Calculated properties

With DFT-PBEsol, we obtain for the (11-20) surface of rhombohedral Ta2AlC in R3m (slab thickness = 9.2 Å) a surface energy of 3.10 J/m². When La3NbO7 (phase not stated) is measured, the band gap is 3.9 eV (powder). Calculations on orthorhombic La3NbO7 in Pnma with DFT-HSE06 yield a calculated widest gap near the Fermi level of 4.622 eV and a calculated gap between filled and empty levels of 4.622 eV. With r2SCAN+D3(BJ), we obtain for germanium replacing tin (site 5 of 5) in trigonal Sn5S9Se in P3m1 (on 1 of 15 sublattice sites) a lattice constant a of 3.659 Å, a lattice constant c of 29.89 Å, a mean distance from the doped site to its 6 nearest neighbours of 2.453 Å and a change in volume per atom of -0.935 %. Calculations on a neutral niobium-on-molybdenum antisite defect in cubic Nb6MoSn in Pm-3 (periodic cell with 32 atoms) with DFT-r2SCAN yield a density of states within about 0.4 eV of the Fermi level of 0.720 states/eV per atom.